Computed values

At the r²SCAN level, the recoil ejection of HfF from the surface of rearranged form of amorphous HfO2 with F (kick along the outward normal to the group HfF as a whole with ligands that it shared with its neighbours, which has 4 Hf-O, 2 Hf-F and 1 F-Hf bonds to the surface and whose Hf lies 3.49 Å below the highest atom, 1.19 nm² cell at 0 K) (remark: not checked against measurements; a learned potential made the glass) shows an energy to remove a neutral HfF fragment to infinity without any relaxation of 21.75 eV.
At the r2SCAN+rVV10 on r2SCAN geometries level, the recoil ejection of Mo from the surface of (100)-oriented molybdenum with 10.1 × 10¹⁴ sulfur atoms/cm² added to its bare surface (θ = 0° kick along the outward normal to Mo, anchored by 9 Mo-Mo and 4 Mo-S bonds, 1.56 Å below the highest atom, 0.79 nm² cell, 0 K) (remark: the same calculation in r2SCAN missed its lab check on differences between elements' cohesive energies) shows an energy cost of removing a neutral molybdenum atom with all atomic positions fixed of 7.72 eV.
According to r²SCAN, the recoil ejection of H2O from the surface of reconstructed a-SiO2 surface with OH, further modified with 1.4 HCl per nm² (H2O kicked as a whole along the outward surface normal, no covalent bonds to the surface, O 2.30 Å below the highest atom, 1.45 nm² cell, 0 K) (remark: not checked against measurements; a learned potential made the glass) has an energy to remove a neutral H2O fragment to infinity without any relaxation of 0.99 eV.
At the r²SCAN level, the recoil ejection of H from the surface of 4H-SiC(0001), with one OH on each top Si atom (H recoil perpendicular to and away from the surface, outermost site, 1 H–O surface bond, cell area 0.98 nm², 0 K) (remark: not checked against measurements) shows an energy cost of removing a neutral hydrogen atom with all atomic positions fixed of 5.33 eV.
According to r2SCAN+rVV10 on r2SCAN geometries, the recoil ejection of GeCl from the surface of initially bare Ge(100), with buckled dimers (p(2×2)), then modified (added Cl: 3.1 per nm²) (kick along the outward normal to the group GeCl as a whole, which has 3 Ge-Ge bonds to the surface and whose Ge lies 2.03 Å below the highest atom, 1.28 nm² cell at 0 K) (remark: the same calculation in r2SCAN missed its lab check on differences between elements' cohesive energies) has an energy to remove a neutral GeCl fragment to infinity without any relaxation of 4.94 eV.
According to RPBE on r2SCAN geometries, the recoil ejection of Cl from the surface of AlN(0001), with NH2 on three in four of the top Al atoms and NH3 on the rest, then modified (NH2 replaced by Cl: 1.0 per nm²) (Cl recoil perpendicular to and away from the surface, site 0.22 Å below the outermost atom, 1 Cl–Al surface bond, cell area 1.00 nm², 0 K) (remark: not checked against measurements) has an energy cost of removing a neutral chlorine atom with all atomic positions fixed of 4.67 eV.
At the r2SCAN+rVV10 on r2SCAN geometries level, the recoil ejection of InF from the surface of initially bare amorphous InGaZnO4, then modified (O replaced by 2 F: 7.7 per nm²) (kick along the outward normal to the group InF as a whole with ligands that it shared with its neighbours, which has 2 In-O, 3 In-F and 1 F-Zn bonds to the surface and whose In lies 1.78 Å below the highest atom, 1.16 nm² cell at 0 K) (remark: not checked against measurements; a learned potential made the glass) shows an energy to remove a neutral InF fragment to infinity without any relaxation of 9.72 eV.
At the RPBE on r2SCAN geometries level, the recoil ejection of SO from the surface of monolayer of MoS2, then modified (S replaced by 2 O: 2.9 per nm²) (kick along the outward normal to the group SO as a whole, which has 2 S-O bonds to the surface and whose S lies 0.87 Å below the highest atom, 1.40 nm² cell at 0 K) (remark: not checked against measurements) shows an energy to remove a neutral SO fragment to infinity without any relaxation of 2.49 eV.
At the r2SCAN+rVV10 on r2SCAN geometries level, the recoil ejection of Fe from the surface of bare Fe(100) (kick along the outward normal to the Fe atom, which has 9 Fe-Fe bonds to the surface and is outermost, 0.65 nm² cell at 0 K) (remark: the same calculation in r2SCAN missed its lab check on differences between elements' cohesive energies) shows an energy cost of removing a neutral iron atom with all atomic positions fixed of 5.70 eV.
At the PBEsol on r2SCAN geometries level, the recoil ejection of SiBr from the surface of bare p(2×2) buckled-dimer (100) surface of silicon modified by adding 3.4 bromine atoms per square nanometer (1.18 nm² cell, 0 K, initial velocity along the outward normal given to the whole SiBr unit, which is anchored by 3 Si-Si bonds and whose Si sits 2.08 Å below the top atom) (remark: the same calculation in r2SCAN missed its lab check on differences between elements' cohesive energies) shows an energy to remove a neutral SiBr fragment to infinity without any relaxation of 6.00 eV.
At the PBEsol on r2SCAN geometries level, the recoil ejection of Ga(OH) from the surface of GaN(0001), with OH on three in four of the top Ga atoms and H2O on the rest (kick along the outward normal to the group Ga(OH) as a whole, which has 3 Ga-N bonds to the surface and whose Ga lies 2.34 Å below the highest atom, 1.05 nm² cell at 0 K) (remark: not checked against measurements) shows an energy to remove a neutral Ga(OH) fragment to infinity without any relaxation of 7.24 eV.
According to r²SCAN, the recoil ejection of Cu from the surface of (111)-oriented copper with 6.1 × 10¹⁴ fluorine atoms/cm² added to its bare surface (θ = 0° kick along the outward normal to Cu, anchored by 9 Cu-Cu and 1 Cu-F bonds, 1.44 Å below the highest atom, 0.66 nm² cell, 0 K) (remark: this method missed its lab check on differences between elements' cohesive energies) has an energy cost of removing a neutral copper atom with all atomic positions fixed of 4.51 eV.
According to PBEsol on r2SCAN geometries, the recoil ejection of F from the surface of (110)-oriented aluminum with 6.7 × 10¹⁴ fluorine atoms/cm² added to its bare surface (F recoil perpendicular to and away from the surface, outermost site, 1 F–Al surface bond, cell area 0.90 nm², 0 K) (remark: the same calculation in r2SCAN missed its lab check on differences between elements' cohesive energies) has an energy cost of removing a neutral fluorine atom with all atomic positions fixed of 7.41 eV.
According to r²SCAN, the recoil ejection of TiCl from the surface of (100)-oriented TiN with 2.8 × 10¹⁴ chlorine atoms/cm² added to its bare surface (center-of-mass impulse on TiCl along the outward normal, with its Ti atom 2.31 Å below the highest atom and 5 Ti-N bonds to the substrate, cell area 0.71 nm², T = 0 K) (remark: not checked against measurements) has an energy to remove a neutral TiCl fragment to infinity without any relaxation of 8.09 eV.
According to r2SCAN+rVV10 on r2SCAN geometries, the recoil ejection of Ni from the surface of bare NiO(100) (kick along the outward normal to the Ni atom, which has 5 Ni-O bonds to the surface and lies 0.01 Å below the highest atom, 1.38 nm² cell at 0 K) (remark: not checked against measurements) has an energy cost of removing a neutral nickel atom with all atomic positions fixed of 8.30 eV.
At the r2SCAN+rVV10 on r2SCAN geometries level, the recoil ejection of O from the surface of (10-10)-oriented ruthenium with 17.4 × 10¹⁴ oxygen atoms/cm² added to its bare surface (O recoil perpendicular to and away from the surface, outermost site, 2 O–Ru surface bonds, cell area 0.92 nm², 0 K) (remark: the same calculation in r2SCAN missed its lab check on differences between elements' cohesive energies) shows an energy cost of removing a neutral oxygen atom with all atomic positions fixed of 6.07 eV.
According to r²SCAN, the recoil ejection of NH3 from the surface of NH2/NH-terminated a-Si3N4, reconstructed, then dosed with HCl at 3.4 nm⁻² (1.16 nm² cell, 0 K, initial velocity along the outward normal given to the whole NH3 unit, which is anchored by 1 N-Si bond and whose N sits 2.00 Å below the top atom) (remark: not checked against measurements; a learned potential made the glass) has an energy to remove a neutral NH3 fragment to infinity without any relaxation of 3.59 eV.
At the PBEsol on r2SCAN geometries level, the recoil ejection of C from the surface of (0001) graphite surface (outward kick perpendicular to the surface on the top-layer C that is the highest atom, 3 C-C surface bonds, 1.30 nm² supercell at 0 K) (remark: the same calculation in r2SCAN missed its lab check on differences between elements' cohesive energies) shows an energy cost of removing a neutral carbon atom with all atomic positions fixed of 16.58 eV.
At the r2SCAN+rVV10 on r2SCAN geometries level, the recoil ejection of ZnF from the surface of wurtzite ZnO(10-10), initially bare, with O replaced by 2 F at 4.5 per nm² (ZnF (bridging ligands included) kicked normal to and out of the surface, 1 Zn-O, 4 Zn-F and 1 F-Zn bonds to the surface, Zn lying 0.88 Å below the top atom, 1.34 nm² lateral cell, 0 K) (remark: not checked against measurements) shows an energy to remove a neutral ZnF fragment to infinity without any relaxation of 8.63 eV.
According to r2SCAN+rVV10 on r2SCAN geometries, the recoil ejection of W from the surface of (110)-oriented tungsten with 7.1 × 10¹⁴ fluorine atoms/cm² added to its bare surface (θ = 0° kick along the outward normal to W, anchored by 10 W-W and 2 W-F bonds, 1.55 Å below the highest atom, 0.85 nm² cell, 0 K) (remark: the same calculation in r2SCAN missed its lab check on differences between elements' cohesive energies; the free atom's calculated spin isn't the real one's) has an energy cost of removing a neutral tungsten atom with all atomic positions fixed of 10.12 eV.
According to PBEsol on r2SCAN geometries, the recoil ejection of NH from the surface of amorphous Si2N2O with 1.7 NH2, 3.4 OH and 3.4 NH per 100 Å² (center-of-mass impulse on NH along the outward normal, with its N atom 1.94 Å below the highest atom and 2 N-Si bonds to the substrate, cell area 1.18 nm², T = 0 K) (remark: not checked against measurements; a learned potential made the glass) has an energy to remove a neutral NH fragment to infinity without any relaxation of 7.68 eV.
At the r²SCAN level, the recoil ejection of Cl from the surface of chlorinated α-Al2O3(0001), with 5.1 terminal Cl and 5.1 bridging OH per nm² (kick along the outward normal to the Cl atom, which has 1 Cl-Al bond to the surface and is outermost, 1.37 nm² cell at 0 K) (remark: not checked against measurements) shows an energy cost of removing a neutral chlorine atom with all atomic positions fixed of 5.39 eV.